Simulation summary

amorphous In-Ga mixed oxide with a molar In-to-Ga ratio of 1:5, Ga atom (bonded to 5 O; 2.39 Å from the defect) at interstitial H (charge +1; as a hydroxyl; nearest metals Ga at 2.4 Å, Ga at 2.5 Å, Ga at 2.9 Å, In at 3.0 Å and Ga at 3.1 Å); HSE06 on r2SCAN geometries (remark: such values missed their lab check; a learned potential made the glass; includes a lasting rearrangement of the glass); quadrupole coupling C_Q of ⁷¹Ga: -21.7 MHz
amorphous Ga2O3 (a-Ga2O3), Ga atom (bonded to 6 O; 3.75 Å from the defect) at an O vacancy holding one H (charge -1; as H on metal; the missing O was bonded to 3 Ga; nearest metals Ga at 1.7 Å, Ga at 1.9 Å, Ga at 2.1 Å, Ga at 3.1 Å and Ga at 3.3 Å); LAK on r2SCAN geometries (remark: such values missed their lab check; a learned potential made the glass; metals trap two of the electrons; includes a lasting rearrangement of the glass; the sign means little, as η is near 1); quadrupole coupling C_Q of ⁷¹Ga: 6.7 MHz
amorphous Ga-Zn oxide (Ga:Zn = 2:1), Ga atom (bonded to 4 O; 3.80 Å from the defect) at interstitial H (charge +1; as a hydroxyl; nearest metals Zn at 2.3 Å, Ga at 2.4 Å, Zn at 2.8 Å, Ga at 3.0 Å and Ga at 3.1 Å); LAK on r2SCAN geometries (remark: such values missed their lab check; a learned potential made the glass); quadrupole coupling C_Q of ⁷¹Ga: -20.8 MHz
a-In–Ga–Zn–O with cation ratio In:Ga:Zn = 2:3:1, Ga atom (bonded to 4 O; 3.19 Å from the defect) at interstitial H (charge -1; as H on metal; nearest metals Ga at 1.9 Å, In at 1.9 Å, Ga at 3.0 Å, Ga at 3.2 Å and Ga at 3.3 Å); DFT (r2SCAN) (remark: such values missed their lab check; a learned potential made the glass; usually not the lowest form at this charge); quadrupole coupling C_Q of ⁷¹Ga: 13.2 MHz; field-gradient asymmetry η: 0.66
amorphous Ga-Zn mixed oxide with a molar Ga-to-Zn ratio of 5:1, Ga atom (bonded to 4 O; 3.04 Å from the defect) (the lower in coupling of 2 such) at an O vacancy holding two H (charge 0; as two H on metals; the missing O was bonded to 3 Ga; nearest metals Ga at 1.8 Å, Ga at 2.1 Å, Ga at 2.2 Å, Ga at 3.1 Å and Zn at 3.4 Å); DFT (r2SCAN) (remark: such values missed their lab check; a learned potential made the glass; the sign means little, as η is near 1); quadrupole coupling C_Q of ⁷¹Ga: 9.8 MHz; field-gradient asymmetry η: 0.95
a-In–Ga–Zn–O with cation ratio In:Ga:Zn = 1:4:1, Ga atom (with a share of the trapped electrons; neighbours O at 1.92, 1.93, 2.11 and 2.11 Å; nearest metal Ga at 2.48 Å; 2.54 Å from the defect) at an O vacancy holding one H (charge -1; as H on metal; the missing O was bonded to 1 In and 3 Ga; nearest metals Ga at 1.8 Å, Ga at 2.0 Å, In at 2.5 Å, Ga at 2.5 Å and Ga at 3.1 Å); DFT (r2SCAN) (remark: such values missed their lab check; a learned potential made the glass; metals trap two of the electrons, and in HSE06 such forms are almost never as stable as charge +1); quadrupole coupling C_Q of ⁷¹Ga: -28.2 MHz; field-gradient asymmetry η: 0.19
amorphous In-Ga mixed oxide with a molar In-to-Ga ratio of 1:2, Ga atom (bonded to 5 O; 3.14 Å from the defect) at an O vacancy holding two H (charge 0; as two H on metals; the missing O was bonded to 2 Ga; nearest metals Ga at 1.7 Å, Ga at 1.9 Å, Ga at 2.6 Å, In at 3.4 Å and In at 3.5 Å); HSE06 on r2SCAN geometries (remark: such values missed their lab check; a learned potential made the glass; includes a lasting rearrangement of the glass); quadrupole coupling C_Q of ⁷¹Ga: -21.1 MHz
amorphous In-Ga mixed oxide with a molar In-to-Ga ratio of 1:1, Ga atom (bonded to 4 O; 3.92 Å from the defect) at an O vacancy holding one H (charge -1; as H on metal; the missing O was bonded to 3 In and 1 Ga; nearest metals Ga at 1.5 Å, In at 2.4 Å, In at 2.4 Å, In at 2.5 Å and Ga at 3.6 Å); HSE06 on r2SCAN geometries (remark: such values missed their lab check; a learned potential made the glass; it may ionize in a larger cell; metals trap two of the electrons, and in HSE06 such forms are almost never as stable as charge +1); quadrupole coupling C_Q of ⁷¹Ga: 18.8 MHz